thortveitite-type scandium pyrogermanate was studied in r²SCAN, where its electron effective mass m* equals 2.60 mₑ. RuSe2 (Pnnm) was studied in r²SCAN, where its avg. Bader vol. (Ru) equals 15.4 Å^3 and its avg. Bader vol. (Se) equals 19.9 Å^3. Within r²SCAN, NbFe2Ni8 (C2/m) is found to have a formation energy per atom of -0.10 eV atom⁻¹. Within r²SCAN+rVV10, Rb2MgGeTe4 (I-42m) is found to have a hole eff. mass (ab plane) of 0.77 mₑ and a hole effective mass along the c axis of 1.1 mₑ. Hf6BP2 (P-62m) was studied in r²SCAN, where its absorption cross section per unit volume of a small sphere in water from 400 to 700 nm equals 14 μm²/μm³ and its absorption cross section per unit volume of a small sphere in water from 700 to 1350 nm equals 3.4 μm²/μm³. Within r²SCAN, Zr3Ir2Sn3 (P-62m) is found to have a K0 of 138 GPa. CsYP4O12 (P2_1/c) was studied in r²SCAN, where its stiffness matrix element C46 equals -15.3 GPa. KYb(NH2)4 (C2/c) was studied in r²SCAN shifted to the HSE06 gap, where its static refractive index n(0) equals 1.59, its clamped-ion dielectric permittivity ε(∞) equals 2.53, its refractive index at 589 nm equals 1.61, its Δn (long-wavelength limit) equals 0.049, its birefringence at 589 nm equals 0.059 and its νd equals 40. Within r²SCAN, La3In4Al2 (C2/m) is found to have a reflectance at 450 nm of 50 %, a reflectance at 550 nm of 56 %, a reflectance at 633 nm of 61 % and a reflectance at 650 nm of 61 %. Hf3Ni2Pd2As4 (Pm) was studied in r²SCAN, where its stiffness matrix element C44 equals 66.2 GPa, its stiffness matrix element C55 equals 59.1 GPa, its stiffness matrix element C66 equals 74.2 GPa, its stiffness matrix element C15 equals 0.3 GPa, its stiffness matrix element C25 equals 0.3 GPa and its stiffness matrix element C35 equals -8.9 GPa. Within r²SCAN, SrRuSn2 (P2_1/m) is found to have an unscreened intraband plasma energy of 2.98 eV, a lowest principal unscreened plasma frequency of 2.61 eV, an energy of the lowest-lying plasmon of 13.56 eV, a solar absorptance of an opaque sample of 50 %, a visible light transmittance of a 10 nm film of 30 % and a hyperbolic bandwidth of 0.00 eV. PbMgTeO6 (P-31c) was studied in r²SCAN, where its average partial charge on lead by Bader partitioning equals 2.25 e, its average partial charge on magnesium by Bader partitioning equals 1.76 e, its average partial charge on tellurium by Bader partitioning equals 3.45 e and its average partial charge on oxygen by Bader partitioning equals -1.24 e.